SrScZn2 (P4/mmm) by DFT (r2SCAN) -> width of hyperbolic range 0.36 eV, mean interband ε2 from 800 to 2500 nm 26
SnAu2Sb (P4/mmm) by DFT (r2SCAN) -> calculated band gap 0.00 eV
NbTiSr2O6 (C2/m) by r²SCAN+U -> electrons per atom (filled shells, Ti 3d) 2.1, band centre from the Fermi level (filled shells, Ti 3d) -5.29 eV, electrons per atom (filled shells, Nb 4d) 2.8, band centre from the Fermi level (filled shells, Nb 4d) -6.36 eV, electrons per atom (filled shells, O 2p) 5.1, band centre from the Fermi level (filled shells, O 2p) -5.62 eV
ZnCdTl2F6 (P4/mmm) by DFT (r2SCAN) -> electrons per atom (filled shells, Tl 6s) 1.9, band centre from the valence band top (filled shells, Tl 6s) -1.94 eV, electrons per atom (filled shells, Tl 6p) 0.5, band centre from the valence band top (filled shells, Tl 6p) -2.92 eV, electrons per atom (filled shells, Cd 4d) 9.9, band centre from the valence band top (filled shells, Cd 4d) -5.46 eV
CrMo3V6 (P2_1/m) by DFT (r2SCAN) -> nearest neighbours (V–Cr) 2.57 Å, nearest neighbours (V–Mo) 2.58 Å, nearest neighbours (V–V) 2.58 Å
NbTi2Si6 (C222) by DFT (r2SCAN) -> plasma frequency 4.40 eV, rms Fermi velocity 6.19 ×10⁵ m/s, resistivity times mean free path 16.8 ×10⁻¹⁶ Ω m², lowest plasma frequency 3.98 eV, highest plasma frequency 4.60 eV, resistivity times mean free path along best axis 14.6 ×10⁻¹⁶ Ω m²
EuLuAgTe3 (Cmcm) by r²SCAN+rVV10 -> sizes of spin moments (with spin-orbit coupling, Eu) 6.90 μB, net spin moment (with spin-orbit coupling) 6.98 μB per formula unit
Y4NpN5 (I4/m) by DFT (r2SCAN) -> volume 14.7 Å³ per atom
Zn2Cu9Ba3 (Immm) by DFT (r2SCAN) -> states at the Fermi level per eV per atom of its element (Ba 5d) 0.61, states at the Fermi level per eV per atom of its element (Cu 3d) 0.071, states at the Fermi level per eV per atom of its element (Zn 3d) 0.007
LiTlSnTe2 (C2/m) by r²SCAN+rVV10 -> mean Bader basin volume (Li) 4.0 Å³, mean Bader basin volume (Tl) 32.2 Å³, mean Bader basin volume (Sn) 30.9 Å³, mean Bader basin volume (Te) 45.5 Å³
C8H8CuN6O4 (P2_1/c) by hybrid DFT (HSE06) -> calculated least direct gap 2.57 eV
Sn2Ni2Mg (Pmmn) by DFT (r2SCAN) -> resistivity times mean free path along worst axis 26.4 ×10⁻¹⁶ Ω m²
SnTl2La (P4/mmm), 119Sn Mössbauer spectrum by DFT (r2SCAN) -> isomer shift against CaSnO3 or SnO2 (Sn) 2.38 mm/s, quadrupole splitting (Sn) -1.82 mm/s, field gradient Vzz (Sn) 22.0 ×10²¹ V/m², field gradient's asymmetry (Sn) 0.00
SrNiC2 (Amm2) by r²SCAN+SOC -> valence spin splitting 120 meV, valence spin splitting coefficient α 0.63 eV Å, conduction spin splitting 0.00 meV, conduction spin splitting coefficient α 0.07 eV Å
W2ScYC3 (Cm) by DFT (r2SCAN) -> permittivity at 633 nm (ε1) -0.46, permittivity at 633 nm (ε2) 14
AlVMn2 (P4/mmm) by DFT (r2SCAN) -> nearest neighbours (Mn–V) 2.60 Å, nearest neighbours (Mn–Al) 2.66 Å
C12H11N3O (P2_1) by r²SCAN+rVV10 shifted to the HSE06 gap -> calculated onset above band gap 0.14 eV, onset of direct absorption at 10 per μm 3.01 eV, direct absorption at 589 nm 0.00 per μm, efficiency of an ideal solar cell 0.5 μm thick by direct absorption 3.9 %
Cs4RbBr5 (Immm) by r²SCAN+SOC -> valence spin splitting 0.00 meV, valence spin splitting coefficient α 0.00 eV Å, conduction spin splitting 0.00 meV, conduction spin splitting coefficient α 0.00 eV Å
BiPt2Te (P-6m2) by DFT (r2SCAN) -> formation energy -0.24 eV per atom
Pd5Se2 (C2/c) by DFT (r2SCAN) -> mean Bader basin volume (Pd) 16.3 Å³, mean Bader basin volume (Se) 16.7 Å³
NiMg2As2 (P6_3/mmc) by DFT (r2SCAN) -> shear modulus 35.7 GPa, Young's modulus 93.9 GPa, Poisson ratio 0.31, density 5.00 g/cm³, hydrostatic bulk modulus 80.5 GPa, universal anisotropy index 0.80
AmY6O12 (R-3) by DFT (r2SCAN) -> electrons per atom (filled shells, Y 4d) 1.2, band centre from the valence band top (filled shells, Y 4d) -2.31 eV, electrons per atom (filled shells, Am 6d) 1.5, band centre from the valence band top (filled shells, Am 6d) -3.45 eV, electrons per atom (filled shells, Am 5f) 5.7, band centre from the valence band top (filled shells, Am 5f) -1.65 eV
CoSbAs (Pmn2_1) by DFT (r2SCAN) -> nearest neighbours (Co–As) 2.35 Å, nearest neighbours (Co–Sb) 2.52 Å
huntite-type CeFe3B4O12 by r²SCAN+U -> formation energy -2.50 eV per atom